DFT results

When ordered BiGa0.5In0.5Se3 (P-6m2, No. 187) is calculated with DFT-PBE, the calculated band gap is 0.00 eV.